Computed values

- AsP5Te6 in Cm: r2SCAN+D3(BJ) energy of mixing from AsTe and PTe in the P-3m1 structure 2.250 meV/atom